DFT results

Calculations on NiAgCu3 (Imm2) (+3% biaxial strain in the (001) plane, other dimensions held) with AM05 yield a density of states within about 0.2 eV of the Fermi level of 0.465 states/eV per atom. With LDA, we obtain for BiAu₃Na₂KSb (R3m) a calculated band gap of 0.00 eV. With PBEsol, we obtain for Ca₃BrCl₅ (Amm2) a calculated band gap of 4.62 eV. With SevenNet-l3i5 (machine-learned potential), we obtain for La₃CdO (Pm3̄m) a shear modulus (Hill average) of 18.04 GPa, a Young's modulus (Hill average) of 49.14 GPa, an elastic constant C11 of 86.50 GPa, an elastic constant C12 of 45.54 GPa, an elastic constant C44 of 16.58 GPa and a Poisson's ratio (Hill average) of 0.362. With r²SCAN, we obtain for Au₄PdSc (C2/m) a density of states within about 0.2 eV of the Fermi level of 0.424 states/eV per atom, a Drude plasma energy (mean over directions) of 4.487 eV and a resistivity times mean free path, ρλ (mean over directions) of 14.96 10⁻¹⁶ Ω m². Calculations on stannite-type ZnCu₂SiTe₄ (at 6 GPa) with optB88-vdW yield a lowest optical phonon at the zone centre (negative if imaginary) of 25.77 cm⁻¹. Calculations on MgSr₂Ba (P4mm) with PET-OMAD-S (machine-learned potential) yield an elastic constant C44 of 12.38 GPa, a Poisson's ratio (Hill average) of 0.232, a longitudinal speed of sound in a polycrystal of 2.746 km/s, a transverse speed of sound in a polycrystal of 1.623 km/s and an elastic Debye temperature of 149.8 K. With r²SCAN, we obtain for Al₅Ir (Pmmm) ((010) in-plane biaxial strain of +2.4%) a density of states within about 0.2 eV of the Fermi level of 0.335 states/eV per atom, an energy relative to the unstrained cell of 10.96 meV/atom and a mean in-plane stress, positive in tension of 4.713 GPa. Calculations on Ga₃AlSe₈ (P1) with r2SCAN+D3(BJ) yield a mean electron effective mass of 0.34 m_e. With PBEsol, we obtain for InCdPSe (R3m) a bulk modulus of 60 GPa. Calculations on AlAu₅Cd (P4/mmm) with PET-OMat-S (machine-learned potential) yield a volume of 18.7 Å³/atom. With r²SCAN, we obtain for TiZrN (Cmmm) a density of states within about 0.4 eV of the Fermi level of 0.507 states/eV per atom, a highest zone-centre vibration of the computed cell of 577.5 cm⁻¹ and an energy of mixing from Zr2N and Ti2N in the Pnnm structure of 33.41 meV/atom.